Calculated properties

| crystal | functional | energy per unit area to separate the interface into unrelaxed slabs [J/m²] | equilibrium interlayer distance deq [Å] | WF of the contact [eV] | E_vac(with sheet) − E_vac(without sheet) [eV] |
|---|---|---|---|---|---|
| Al(100)/1L WS2 | r2SCAN+rVV10 | 0.379 | 3.21 | 4.38 | 0.112 |